{"compound": "orthorhombic HfSn2GeO8(100) surface", "space_group": "Cmmm", "system": "9.9 Å thick film", "method": "MACE-MPA-0 (machine-learned potential)", "surface energy [J/m²]": 0.96}
{"compound": "trigonal Cs2LiIrBr6 (cesium lithium iridium bromide)", "space_group": "P-3m1", "system": "(11-20) surface plane, 14.9 Å thick film", "method": "rSCAN", "remark": "doubtful: it includes the strain energy of another functional's geometry", "surface energy [J/m²]": 0.16}
{"compound": "tetragonal Sc-Fe-Co compound Sc4FeCo3(100) surface", "space_group": "I4/mmm", "system": "4.3 Å thick film", "method": "r²SCAN+rVV10", "remark": "doubtful: it includes the strain energy of another functional's geometry", "surface energy [J/m²]": 1.67}
{"compound": "tetragonal URh2Ge2 (uranium rhodium germanide)", "space_group": "P4/nmm", "system": "(100) surface plane, 6.2 Å thick film", "method": "PET-OMat-S (machine-learned potential)", "remark": "not the ground state", "surface energy [J/m²]": 1.30}
{"compound": "monoclinic Au-Ag-Ga compound Au2Ag7Ga2(110) surface", "space_group": "C2/m", "system": "13.9 Å thick film", "method": "DFT-LDA", "remark": "doubtful: it includes the strain energy of another functional's geometry", "surface energy [J/m²]": 1.24}
{"compound": "Nb4SnC2S", "space_group": "P-6m2", "system": "(11-20) surface, 8.1 Å film", "method": "DFT (PBEsol)", "surface energy [J/m²]": 2.31}
{"compound": "monoclinic PbSnS2 (lead tin sulfide)", "space_group": "C2/m", "system": "(010) surface plane, 4.1 Å thick film", "method": "DFT (r2SCAN)", "surface energy [J/m²]": 0.13}
{"compound": "cubic Ti-W-Mn compound TiW2Mn(110) surface", "space_group": "F-43m", "system": "10.8 Å thick film", "method": "DFT (r2SCAN)", "remark": "doubtful", "surface energy [J/m²]": 2.59}
{"compound": "orthorhombic TaFeSi (tantalum iron silicide)", "space_group": "Pnma", "system": "(100) surface plane, 9.2 Å thick film", "method": "DFT-LDA", "remark": "doubtful: it includes the strain energy of another functional's geometry", "surface energy [J/m²]": 3.86}
{"compound": "tetragonal Heusler FeRh2Sn(100) surface", "system": "4.1 Å thick film", "method": "DFT (PBEsol)", "surface energy [J/m²]": 1.90}
{"compound": "rhombohedral Mg2BiN (magnesium bismuth nitride)", "space_group": "R-3m", "system": "(11-20) surface plane, 4.9 Å thick film", "method": "hybrid DFT (HSE06)", "remark": "doubtful: it includes the strain energy of another functional's geometry", "surface energy [J/m²]": 1.16}
{"compound": "tetragonal Ir-Pt-Al compound Ir4PtAl5(110) surface", "space_group": "P4/mmm", "system": "6.2 Å thick film", "method": "PET-OMAD-S (machine-learned potential)", "surface energy [J/m²]": 1.81}
{"compound": "trigonal KRuTeO6(11-20) surface", "space_group": "P312", "system": "5.2 Å thick film", "method": "SevenNet-0 (machine-learned potential)", "remark": "not the ground state", "surface energy [J/m²]": 0.46}
{"compound": "BaMg2As2", "space_group": "I4/mmm", "system": "(100) surface, 4.3 Å film", "method": "DFT (PBEsol)", "surface energy [J/m²]": 0.65}
{"compound": "monoclinic CuCd2GaS4 (copper cadmium gallium sulfide)", "space_group": "Cm", "system": "(010) surface plane, 5.8 Å thick film", "method": "hybrid DFT (HSE06)", "surface energy [J/m²]": 0.36}
{"compound": "tetragonal BeAg2SnS4 (beryllium silver tin sulfide)", "space_group": "I-42m", "system": "(100) surface plane, 13.1 Å thick film", "method": "hybrid DFT (HSE06)", "surface energy [J/m²]": 0.70}
{"compound": "Ba2AgCu", "space_group": "R3m", "system": "(11-20) surface, 9.2 Å film", "method": "PET-OMat-S (machine-learned potential)", "surface energy [J/m²]": 0.37}
{"compound": "Ca2Au3Al4Si2", "space_group": "Cmmm", "system": "(110) surface, 8.1 Å film", "method": "vdW-DF-cx", "remark": "doubtful: it includes the strain energy of another functional's geometry", "surface energy [J/m²]": 1.33}
{"compound": "monoclinic In2PSb(010) surface", "space_group": "Cm", "system": "10.9 Å thick film", "method": "DFT (r2SCAN)", "surface energy [J/m²]": 0.51}
{"compound": "monoclinic Ti-Ta-W compound TiTa2W4(001) surface", "space_group": "C2/m", "system": "7.1 Å thick film", "method": "DFT (r2SCAN)", "surface energy [J/m²]": 3.65}
{"compound": "orthorhombic Ca2CdAsSb(100) surface", "space_group": "Cmc2_1", "system": "8.8 Å thick film", "method": "DFT (r2SCAN)", "surface energy [J/m²]": 0.83}
{"compound": "trigonal CaY2Te3 (calcium yttrium telluride)", "space_group": "P-3m1", "system": "(11-20) surface plane, 8.7 Å thick film", "method": "hybrid DFT (HSE06)", "remark": "doubtful: it includes the strain energy of another functional's geometry", "surface energy [J/m²]": 0.69}
{"compound": "Ni2AuCu", "space_group": "I-4m2", "system": "(100) surface, 5.5 Å film", "method": "DFT (PBEsol)", "surface energy [J/m²]": 2.03}
{"compound": "β-TeO3(10-10) surface", "system": "4.3 Å thick film", "method": "DFT (r2SCAN)", "remark": "doubtful: the cells may differ in a second way, such as a distortion that only some of them made, so their differences needn't come from the stated change", "surface energy [J/m²]": 0.79}
{"compound": "monoclinic BaN3Cl(010) surface", "space_group": "P2_1/m", "system": "6.7 Å thick film", "method": "DFT (r2SCAN)", "surface energy [J/m²]": 0.39}
{"compound": "Rh2Pt3", "space_group": "I4/mmm", "system": "(110) surface, 3.9 Å film", "method": "r²SCAN+SOC", "remark": "doubtful: it includes the strain energy of another functional's geometry", "surface energy [J/m²]": 2.26}
{"compound": "Sc5Co4Pd", "space_group": "P4/mmm", "system": "(110) surface, 8.7 Å film", "method": "MACE-MPA-0 (machine-learned potential)", "surface energy [J/m²]": 1.48}
{"compound": "tetragonal Y-Sc-Rh-Pt compound YScRhPt(110) surface", "space_group": "P4mm", "system": "11.7 Å thick film", "method": "HSE12s", "remark": "doubtful: it includes the strain energy of another functional's geometry", "surface energy [J/m²]": 1.17}
{"compound": "tetragonal Mo-Ir-Rh compound Mo5Ir4Rh(110) surface", "space_group": "P4/mmm", "system": "3.9 Å thick film", "method": "hybrid DFT (HSE06)", "remark": "doubtful: it includes the strain energy of another functional's geometry", "surface energy [J/m²]": 3.22}
{"compound": "PdAu3In2", "space_group": "C2/m", "system": "(001) surface, 8.9 Å film", "method": "DFT (r2SCAN)", "remark": "doubtful: it includes the strain energy of another functional's geometry", "surface energy [J/m²]": 0.70}
{"compound": "trigonal Ni-Au-Ag-In compound NiAuAgIn2(11-20) surface", "space_group": "P3m1", "system": "8.8 Å thick film", "method": "DFT (r2SCAN)", "surface energy [J/m²]": 0.91}
{"compound": "rhombohedral SrGeF6(11-20) surface", "space_group": "R-3m", "system": "10.7 Å thick film", "method": "r²SCAN+rVV10", "remark": "doubtful: it includes the strain energy of another functional's geometry", "surface energy [J/m²]": 0.41}